According to HSE06, BaScAl [#139] has a B<sub>0</sub> of 31 GPa. According to r2SCAN+D4, Cs<sub>2</sub>La<sub>2</sub>ZnCdSe<sub>6</sub> [#38] has a hole effective mass m<sub>h</sub>* harmonically averaged over directions of 0.724 mₑ. At the HSE06 level, NbW<sub>5</sub> [#164] shows an elastic modulus C<sub>33</sub> of 488.0 GPa, an elastic modulus C<sub>44</sub> of 162.4 GPa, a ν<sub>H</sub> of 0.292, a polycrystalline longitudinal sound velocity of 5.362 km/s, a v<sub>t</sub> (polycrystal) of 2.907 km/s and a θ<sub>D</sub>^el of 382.7 K. According to PBEsol, Ca<sub>2</sub>Mg<sub>2</sub>AsS<sub>2</sub>Cl [#44] (remark: without LO-TO splitting) has an ω<sub>max</sub>(Γ) of 307 cm^-1. According to HSE06, BaB2SiS6 [P1] (remark: without LO-TO splitting) has an ω<sub>max</sub>(Γ) of 728 cm^-1. According to HSE12s, SrCa<sub>2</sub>Si [#123] has an elastic modulus C<sub>33</sub> of 38.69 GPa, an elastic modulus C<sub>44</sub> of 15.78 GPa, a ν<sub>H</sub> of 0.221, a polycrystalline longitudinal sound velocity of 4.356 km/s, a v<sub>t</sub> (polycrystal) of 2.607 km/s and a θ<sub>D</sub>^el of 262.5 K. According to r2SCAN+rVV10+SOC, IrRhPt<sub>10</sub> [#139] has a mean density of states in a window of roughly ±0.4 eV centred on E<sub>F</sub> of 1.345 states/eV per atom. At the PBEsol level, ScZnRhO4 [Imma] shows a lowest Γ-point phonon frequency excluding acoustic modes (imaginary reported as negative) of 102.8 cm^-1. At the r2SCAN level, HfIr2Ga [I4/mmm] shows a resistivity ρ at 300 K of 10.0 micro-ohm cm. According to r2SCAN, HfZrTi2P2 [I4mm] (remark: without LO-TO splitting) has an ω<sub>max</sub>(Γ) of 387 cm^-1. According to HSE06, Rb3Ag2I5 [Immm] has a computed bandgap energy of 3.17 eV. According to LAK, TiIrPtCo [Pmmm] (remark: doubtful: it includes the strain energy of another functional's geometry) has a heat of formation of -0.58 eV per atom. According to SevenNet-0 (machine-learned potential), HfNiBi [#216] (-1.5% (110) biaxial strain) has an E(ε) − E(0) of 2.934 meV atom⁻¹ and a mean in-plane normal stress in the tension-positive convention of -1.619 GPa. According to GLLB-SC, beta-cristobalite-type GeO2 [I-42d] (+3% biaxial strain in the (001) plane) has a computed bandgap energy of 6.90 eV. When unstrained GeO2 (rutile, P42/mnm) is measured, the band gap is 4.68 eV. According to r2SCAN50, LiYRhBi [#216] has a computed bandgap energy of 2.10 eV. According to BEEF-vdW, hcp Al [P63/mmc] has a ρλ figure of merit for basal-plane transport of 4.992 10⁻¹⁶ Ω m² and a bulk resistivity × MFP, c direction of 4.448 10⁻¹⁶ Ω m². According to HSE06, W<sub>3</sub>NbC<sub>4</sub> [#35] has a volume of 10.5 Å^3/atom. According to HSE12+SOC, Sr<sub>2</sub>Mg<sub>2</sub>Au<sub>2</sub>SiGe<sub>3</sub> [#5] has a volume of 21.3 Å^3/atom. According to PBEsol, Zr3CoNi2Ga3 [P-62m] has a lowest Γ-point phonon frequency excluding acoustic modes (imaginary reported as negative) of 119.2 cm^-1. At the r2SCAN level, GaAl<sub>2</sub>As<sub>2</sub>Sb [#8] shows an average electron effective mass of 0.19 mₑ. According to PBEsol+SOC, Ta<sub>3</sub>C<sub>2</sub> [#166] has a computed bandgap energy of 0.00 eV. At the MACE-MPA-0 (machine-learned potential) level, TaNbMoNi [#216] shows a heat of formation of -0.08 eV per atom. According to rVV10, Hf<sub>2</sub>ZrSnS<sub>8</sub> [#12] has a heat of formation of -1.35 eV per atom. At the PET-OMAD-S (machine-learned potential) level, In2GaBSb3P [Pmm2] shows a Hill shear modulus of 26.04 GPa, a Young's modulus (Voigt–Reuss–Hill average) of 68.03 GPa, a max. Γ phonon freq. (computed cell) of 521.5 cm^-1, an enthalpy of mixing ΔH<sub>mix</sub> from the Pmm2 end members In<sub>2</sub>GaBSb<sub>4</sub> and In<sub>2</sub>GaBP<sub>4</sub> of 8.615 meV atom⁻¹, a ν<sub>H</sub> of 0.306 and a Vickers hardness (empirical model) of 3.932 GPa.